DFT results

iron gallium silicide (Fe3Ga2Si2) (I4/mmm, tetragonal) by r²SCAN -> largest atom-resolved magnetic moment 1.03 Bohr magnetons, volume magnetization μ0M 0.00 T, magnitude of the spin polarisation P at the Fermi energy 0.00 %, energy advantage of parallel spin alignment over the best alternative arrangement -8 meV per magnetic atom
AgFe8Ga7Te8O48 (P312, trigonal) by HSE (remark: the magnetic order is undecided) -> largest atom-resolved magnetic moment 4.14 Bohr magnetons, volume magnetization μ0M 0.27 T, energy advantage of parallel spin alignment over the best alternative arrangement -6 meV per magnetic atom
Lu8Ge3VO20 (P1, triclinic) by r²SCAN (remark: the magnetic order is undecided) -> largest atom-resolved magnetic moment 0.70 Bohr magnetons, volume magnetization μ0M 0.03 T, energy advantage of parallel spin alignment over the best alternative arrangement 0.0 meV per magnetic atom
nickel silicide (Ni7Si) (Fm-3m, cubic) by r²SCAN -> largest atom-resolved magnetic moment 0.88 Bohr magnetons, volume magnetization μ0M 0.52 T, magnitude of the spin polarisation P at the Fermi energy 64 %, energy advantage of parallel spin alignment over the best alternative arrangement 32 meV per magnetic atom